La2CoPtC (space group P4/mmm) was studied in r2SCAN (remark: metallic, and in good metals electrons carry most of the heat), where its bulk over shear modulus equals 2.66, its longitudinal sound speed equals 4.14 km/s, its transverse sound speed equals 2.07 km/s, its mean sound speed equals 2.32 km/s, its Debye temperature equals 253 K and its minimum lattice thermal conductivity equals 0.62 W/(m K).

triclinic Nb₂O₉Sr₄ (space group P1) was studied in r2SCAN, where its distance to the next valence band equals 0.14 eV.